According to LAK on r2SCAN geometries, an O atom (neighbours Ga at 1.86 Å (which has 4 O), In at 2.13 Å (4 O), In at 2.14 Å (5 O); 2.62 Å from the defect) at an O vacancy (charge +1; the missing O was bonded to 2 In, 1 Ga and 1 Zn; nearest metals Ga at 1.9 Å, Zn at 2.0 Å, In at 2.2 Å, In at 2.3 Å and In at 3.7 Å) in InGaZnO4 quenched into the amorphous state at 270 K ps⁻¹ (remark: a learned potential made the glass; it may ionize in a larger cell; this form is never the stable one in HSE06) has an atomic s spin population ρ_s in the PAW sphere of 0.013 electrons and a l = 1 projected spin population in the atom's PAW augmentation sphere of 0.028 electrons.